{"formula": "AuCs₂NiO₄", "sg": "#38", "xc": "r2SCAN+U", "volume [Å^3/atom]": 23.4}
{"formula": "scheelite-type INaO₄", "xc": "r2SCAN", "heat of formation [eV atom⁻¹]": -0.69, "experimental value": "formation enthalpy -429.3 kJ/mol (298.15 K)"}
{"formula": "Li₂O₆SiTe", "sg": "#163", "xc": "r2SCAN", "heat of formation [eV atom⁻¹]": -2.06}
{"formula": "EuS₂Sn", "sg": "#26", "xc": "r2SCAN+rVV10", "remark": "the magnetic order is undecided", "net spin moment [μB per atom]": 0.00}
{"formula": "AgBiS₂", "sg": "#166", "xc": "r2SCAN+rVV10", "theoretical VBM–CBM gap [eV]": 0.74, "experimental value": "AgBiS2 (cubic distorted rocksalt, Fm-3m): optical gap 0.9 eV (bulk)"}
{"formula": "Ca₂O₆SrW", "sg": "#7", "xc": "r2SCAN", "net spin moment [μB per atom]": 0.00}
{"formula": "CuMnRbSe₂", "sg": "#119", "xc": "r2SCAN", "net spin moment [μB per atom]": 0.00}
{"formula": "Ba₂LaNaO₈Si₂", "sg": "#164", "xc": "HSE06", "theoretical direct gap Eg^dir [eV]": 6.40, "mass density [g/cc]": 5.24, "signed distance to the hull of all other phases (positive above) [meV per atom]": 55}